Simulation summary

Calculations on an O atom (bonded to 1 Ga and 2 Zn; 3.73 Å from the defect) at interstitial H (charge +1; as a hydroxyl; nearest metals Ga at 2.4 Å, Zn at 2.4 Å, In at 3.1 Å, Ga at 3.3 Å and Ga at 3.3 Å) in InGaZnO4 (amorphous, low density, 5.24 g/cm³) with r²SCAN (remark: such values missed their lab check; a learned potential made the glass) yield a quadrupole coupling C_Q of ¹⁷O of 3.84 MHz and a field-gradient asymmetry η of 0.36.